First-principles data

RbZn2Sb2 (space group Pnma) by r2SCAN meta-GGA -> cell volume per atom 28.2 Å^3/atom
ordered Cs0.875Na0.125Pb (space group Pa-3) by r²SCAN+rVV10 -> magnetic moment 0.00 Bohr magnetons per atom
Pt5Al2O4 (space group R-3m), (0001) surface by r2SCAN meta-GGA -> surface formation energy 1.27 J m-2
ZnInON (space group Pca21) by r2SCAN meta-GGA -> magnetic moment 0.00 Bohr magnetons per atom
Ta3B2 (space group P4/mbm) by r²SCAN, harmonic -> minimum optical phonon frequency at q = 0 (r2SCAN, imaginary given as negative) 144 cm^-1, highest q = 0 phonon frequency from the analytic part of the r2SCAN dynamical matrix 611 cm^-1, minimum r2SCAN phonon frequency at cell-doubling zone-boundary points (negative if imaginary) 89 cm^-1, most negative vibrational frequency with the r2SCAN meta-GGA (0 if all frequencies are real) 0 cm^-1, highest frequency in the r²SCAN phonon dispersion 611 cm^-1, average phonon frequency (r2SCAN) 317 cm^-1
Li4Ir3F (space group P63/mmc), compare: mixture by BEEF-vdW -> E_f (BEEF-vdW) -0.917 eV per atom, standard deviation σ_BEEF of the formation energy E_f 0.194 eV per atom, ensemble uncertainty of the reaction energy for formation from the competing phases 36 meV per atom, fraction of the ensemble in which it is lower in energy than the mixture of competing phases 20 %
Sc2PS (space group R-3m) by r2SCAN meta-GGA -> shear modulus 71 GPa, elastic modulus (E) 173 GPa
PtSiS (space group P213), (100) surface by r2SCAN meta-GGA -> valence band maximum below the vacuum level 5.66 eV
CuAlSi2As4 (space group P-42c) by Boltzmann equation in r²SCAN -> anisotropy factor κ_lat(max)/κ_lat(min) at T = 300 K from the BTE with the r2SCAN meta-GGA 1.09, lattice contribution to the thermal conductivity along the least conducting axis at 300 K, calculated by solving the BTE with the r²SCAN functional 28.14 W m⁻¹ K⁻¹, mean relative phonon linewidth at 300 K (BTE, r2SCAN) 0.46 %, avg. lattice thermal conductivity (LTC) at 300 K with the r2SCAN meta-GGA 29.8 W m⁻¹ K⁻¹
palladium disulfide (space group R-3m) by HSE06+D3 -> electronic dielectric constant 14.85, lowest zone-centre optical mode frequency 300 cm^-1, frequency of the highest optical mode at the Γ point (LO–TO splitting included) 370 cm^-1
rock-salt vanadium monohydride (space group Fm-3m), (210)-oriented surface by r2SCAN meta-GGA -> surface formation energy 1.66 J m-2
CuZnAsO4 (space group P31) by r²SCAN+U -> magnetic moment 0.00 Bohr magnetons per atom